PBEsol on r2SCAN+rVV10 geometries run on (001)-oriented polar orthorhombic Hf0.5Zr0.5O2 (space group Pca2_1) between short-circuited oxygen-terminated RuO2(100) electrodes, 8 cation planes thick, ordered alloy, rutile RuO2 strained to fit the film, abrupt single-domain model, polarization counted from cubic fluorite, with 1/2 O removed for each outermost cation at its top interface, polarized away from the top interface (remark: the same calculation in HSE06 missed its lab check; sensitive to spin) finished: electron barrier (interface that the polarization points away from) = 1.83 eV, electron barrier (interface that the polarization points toward) = 1.47 eV, hole barrier (interface that the polarization points away from) = 2.20 eV, hole barrier (interface that the polarization points toward) = 2.55 eV